Simulation summary

According to r2SCAN+rVV10, monoclinic MgAsSe<sub>3</sub> (space group C2/m, #12) has a bulk modulus of 28 GPa.
According to r2SCAN, tetragonal intermetallic Zr<sub>2</sub>Cd<sub>3</sub> (space group I4/mmm, #139) has a bulk modulus of 85 GPa.
According to r2SCAN, tetragonal intermetallic Mn<sub>14</sub>FeCo (space group P4/mmm, #123) has a bulk modulus of 72 GPa.
According to r2SCAN+rVV10, monoclinic copper magnesium indium selenide (CuMg<sub>2</sub>InSe<sub>4</sub>) (space group Cm, #8) has a bulk modulus of 55 GPa.